compound & symmetry & theory & B$_0$ [GPa] & lab value \\
\hline
InTe-II & - & MACE-MPA-0 (machine-learned potential) & 36 & bulk modulus = 69.7 GPa (6-coordinate) \\
monoclinic Sn$_2$CSi$_5$ & Pm & PET-OMat-S (machine-learned potential) & 79 & - \\